Simulation summary

gaseous MoF3 | ωB97M-V//PBE0-D3(BJ) | energy of the BS doublet above the quartet: 59.5 kJ/mol
gaseous MoI3 | ωB97M-V//PBE0-D3(BJ) | energy of the BS doublet above the quartet: 65.9 kJ/mol
gaseous MoOF | ωB97M-V//PBE0-D3(BJ) | energy of the broken-symmetry doublet relative to the quartet: 40.6 kJ/mol
gaseous VCl2 | r2SCAN-D4//PBE0-D3(BJ) | energy of the BS doublet above the quartet: 76.1 kJ/mol
gaseous MoOBr | PBE0-D3(BJ) | energy of the broken-symmetry doublet relative to the quartet: 47.4 kJ/mol
gaseous IrBr2 | r2SCAN-D4//PBE0-D3(BJ) (remark: spin-orbit coupling is treated only roughly) | energy of the BS doublet above the quartet: 42.1 kJ/mol
gaseous IrI2 | ωB97M(2)//PBE0-D3(BJ) (remark: spin-orbit coupling is treated only roughly) | energy of the BS doublet above the quartet: 50.5 kJ/mol
gaseous IrCl2 | PBE0-D3(BJ) (remark: spin-orbit coupling is treated only roughly) | energy of the BS doublet above the quartet: 50.5 kJ/mol